When Si2H2Cl4 (P21/c) (at 2 GPa) is calculated with rVV10, the lowest optical phonon at the zone centre (negative if imaginary) is 49.16 cm⁻¹.

We ran r²SCAN on In₂Se (C2/m, #12) and found that its density of states within about 0.2 eV of the Fermi level is 0.149 states/eV per atom.

When InAlTe2 (I-42d) is calculated with GGA-PBEsol, the formation energy is -0.24 eV per atom.

We ran rSCAN on SnC₆Si (Amm2, #38) (remark: doubtful: the k-mesh, or the interpolation on it, may be too coarse) and found that its reflectance at 589 nm is 13.62 %, its refractive index at 589 nm is 1.580 and its extinction coefficient at 589 nm is 0.812.

When SrAg₃Ga₂ (P6/mmm, #191) is calculated with MS2, the volume is 20.5 Å³ per atom.

We ran GGA-PBEsol on hcp Ru (P6₃/mmc, #194) ((0001) in-plane biaxial strain of -0.8%) and found that its density of states within about 0.2 eV of the Fermi level is 0.755 states/eV per atom, its mean Fermi velocity is 7.178 10⁵ m/s, its energy relative to the unstrained cell is 3.796 meV/atom and its mean in-plane stress, positive in tension is -6.067 GPa.

When D019 V3Sn (P63/mmc) is calculated with vdW-DF3-opt2, the formation energy is -0.03 eV per atom. In experiments on V3Sn (cubic, Pm-3n), the formation enthalpy is -66.9 kJ/mol (298 K).

When TiTaCo5Pt (Pmm2) is calculated with PET-OMat-S (machine-learned potential), the shear modulus (Hill average) is 115.7 GPa, the Young's modulus (Hill average) is 290.6 GPa, the Poisson's ratio (Hill average) is 0.255, the longitudinal speed of sound in a polycrystal is 5.413 km/s, the transverse speed of sound in a polycrystal is 3.103 km/s and the elastic Debye temperature is 443.3 K.